{"formula": "Ti2NbHfC4", "sg": "Cm", "case": "(010) surface plane, 4.7 Å slab", "xc": "PBEsol", "average DOS within approximately ±0.2 eV of the Fermi level [states/eV per atom]": 0.467}
{"formula": "IrCo4Ni3", "sg": "P3m1", "xc": "HSE12s", "remark": "doubtful: the run may have ended in a false, metastable or unconverged electronic or spin state", "average DOS within approximately ±0.2 eV of the Fermi level [states/eV per atom]": 0.327, "DOS spin polarization near EF [%]": -33.61, "max. atomic spin moment ms [μ_B]": 2.264}
{"formula": "CuAgScY", "sg": "F-43m", "xc": "LDA", "average DOS within approximately ±0.2 eV of the Fermi level [states/eV per atom]": 0.710}
{"formula": "Al5Ag4", "sg": "P-1", "case": "(010) surface plane, 8.5 Å slab", "xc": "HSE06", "average DOS within approximately ±0.2 eV of the Fermi level [states/eV per atom]": 0.223}
{"formula": "LaPtGa2Al", "sg": "Imm2", "case": "(100) surface, 12.8 Å film", "xc": "PBEsol", "average DOS within approximately ±0.2 eV of the Fermi level [states/eV per atom]": 0.590}
{"formula": "CuPdBaSi", "sg": "R3m", "case": "(11-20) surface plane, 6.3 Å slab", "xc": "MS1", "average DOS within approximately ±0.2 eV of the Fermi level [states/eV per atom]": 0.502}
{"formula": "Zn2AgPd", "sg": "Fm-3m", "case": "(110) surface plane, 10.8 Å slab", "xc": "r2SCAN", "average DOS within approximately ±0.2 eV of the Fermi level [states/eV per atom]": 0.324}
{"formula": "AuPdSb2", "sg": "P-3m1", "case": "(10-10) surface plane, 3.7 Å slab", "xc": "PBEsol", "average DOS within approximately ±0.2 eV of the Fermi level [states/eV per atom]": 0.232}